First-principles data

## NiPtAl2 (space group I-4m2)
MACE-MPA-0 (machine-learned potential) results
lowest zone-center optical phonon frequency (negative if imaginary): 126.3 1/cm

## Cu<sub>2</sub>ZrS<sub>3</sub> (space group C2/m)
AM05 results
calculated energy band gap: 0.63 eV

## Ca<sub>2</sub>Rh<sub>3</sub>As (space group R-3m)
DFT (r2SCAN) results
density of states within about 0.2 eV of the Fermi energy: 0.482 states/eV per atom
direction-averaged Drude plasma frequency: 3.864 eV
in-plane Drude plasma frequency: 3.628 eV
unscreened plasma frequency along c: 4.296 eV
orientationally averaged ρλ figure of merit: 15.96 10⁻¹⁶ Ω m²
(ρλ)_ab: 16.91 10⁻¹⁶ Ω m²

## CaPdGe (space group P63/mmc)
r2SCAN+SOC results
calculated energy band gap: 0.00 eV

## AlB2-type calcium disilicide
r2SCAN+SOC results
formation energy: -0.34 eV/atom
measured: CaSi2 (R-3m): formation enthalpy = -151.04 kJ/mol

## CsInI2 (space group R-3m)
DFT (PBEsol) results
elastic stiffness coefficient c<sub>13</sub>: 12.51 GPa
elastic stiffness coefficient c<sub>33</sub>: 17.71 GPa
elastic stiffness coefficient c<sub>44</sub>: 11.00 GPa
Hill-averaged Poisson ratio: 0.329
longitudinal sound velocity v<sub>l</sub> (polycrystalline): 2.176 km/s
aggregate shear-wave velocity V<sub>S</sub>: 1.098 km/s

## SrZrAsPO8 (space group Cm)
DFT (PBEsol) results
V/N: 14.4 Å^3/atom

## AlBP2 (space group R3m), +2% uniaxial strain along [0001]
DFT (r2SCAN) results
V/N: 16.2 Å^3/atom